Simulation summary

Q: What does r²SCAN give for cubic Laves phase PuNi2 (space group Fd-3m)?
A: The formation energy from the elements is -0.3 eV per atom.

Task: estimate the HSEsol result for Ag2BaO2 (space group I4_1/amd).
Answer: formation energy from the elements -1.2 eV per atom